Computed values

AgCu3Pd2Sn2 (space group R3m)
functional: revPBE
density of states within about 0.2 eV of the Fermi level: 0.326 states/eV per atom